DFT results

Within r²SCAN, the (120) surface of Nb$_{5}$Sb$_{4}$ (space group I4/m, tetragonal) is found to have a surface formation energy of 0.95 J/m2.